Simulation summary

[r2SCAN] Al3NbTi3 (space group No. 176): shear modulus = 72.7 GPa, Young's modulus = 184 GPa, Poisson ratio = 0.27, density = 4.61 g/cm³, hydrostatic bulk modulus = 131 GPa, universal anisotropy index = 0.03
[r2SCAN+rVV10] AsI3S24 (space group No. 160): shear modulus = 6.9 GPa, Young's modulus = 17.3 GPa, Poisson ratio = 0.25, density = 2.68 g/cm³, hydrostatic bulk modulus = 11.0 GPa, universal anisotropy index = 0.39
[r2SCAN] Al4Sr5 (space group No. 12): shear modulus = 14.5 GPa, Young's modulus = 36.7 GPa, Poisson ratio = 0.26, density = 2.88 g/cm³, hydrostatic bulk modulus = 23.4 GPa, universal anisotropy index = 2.3
[r2SCAN+U] Ba6Mn5O15 (space group R32): shear modulus = 50.1 GPa, Young's modulus = 130 GPa, Poisson ratio = 0.29, density = 5.90 g/cm³, hydrostatic bulk modulus = 103 GPa, universal anisotropy index = 0.58